DFT results

Compound & System & Functional & Remark & Result \\
\hline
hydroxylated HfO$_{2}$(-111) of the monoclinic phase, with 2.3 terminal and 2.3 bridging OH groups per nm² & reaction O-H* + O-SiCl3* → (O)2SiCl2* + HCl (later ligand exchange; following O-H* + SiCl4 → O-SiCl3* + HCl; the grafted Si is bonded to two O of the surface), periodic cell with a 1.31 nm² cross section & r²SCAN+rVV10 & other bonds change too & vacuum-referenced highest occupied level of the reacted slab once any volatile product has desorbed -6.91 eV; slab ε$_{LUMO}$ referenced to the vacuum level (after the step, any evolved gas removed) -2.15 eV; difference in surface-normal dipole per cell, reacted surface without any gaseous product minus the step's starting surface (positive towards the vacuum) 0.57 e Å \\
(101)-oriented alpha-cristobalite SiO$_{2}$ with a silanol number of 4.9 OH/nm2 (all single silanols) & reaction O-InMe(dmp)* + NH3 → O-In(NH2)(dmp)* + CH4 (co-reactant's ligand exchange; following O-H* + InMe2(dmp) → O-InMe(dmp)* + CH4; the grafted In is bonded to one O of the surface; dmp = 3-dimethylaminopropyl), periodic cell with a 1.63 nm² cross section & HSE06-D3(BJ)//r²SCAN+rVV10 & not checked against measurements & E$_{ads}$ before reaction (negative = bound) -0.71 eV; energy of reaction ΔE$_{r}$ at the most favourable site studied (reactants and products both separated) -0.58 eV \\